First-principles data

| compound | system | functional | remark | initial-state In 1s core-level binding energy shift relative to the In average in the defect-free film [eV] | initial-state contribution to the In 1s binding energy shift, referenced to the same atom with no defect present [eV] |
|---|---|---|---|---|---|
| non-crystalline In–Ga–Zn oxide with [In]:[Ga]:[Zn] = 4:1:1 | In atom (bonded to 5 O; 3.71 Å from the defect) at interstitial H (charge -1; as H on metal; nearest metals Zn at 1.6 Å, In at 1.9 Å, Ga at 2.8 Å, In at 2.9 Å and Ga at 3.0 Å) | r2SCAN | not checked against measurements; a learned potential made the glass; usually not the lowest form at this charge; includes a lasting rearrangement of the glass; without the cell's charged background, about 0.2 eV higher per unit of positive charge; with the core hole its sign may differ | -0.01 | -0.10 |
| amorphous InZnO_x (In/Zn = 2/1) | In atom (bonded to 5 O; to 6 O without the defect; 2.61 Å from the defect) at an O vacancy holding one H (charge +1; as H on metal; the missing O was bonded to 4 In; nearest metals In at 1.9 Å, In at 2.1 Å, In at 2.4 Å, In at 2.6 Å and In at 3.3 Å) | r2SCAN | not checked against measurements; a learned potential made the glass; without the cell's charged background, about 0.2 eV higher per unit of positive charge; with the core hole its sign may differ | -0.40 | 0.04 |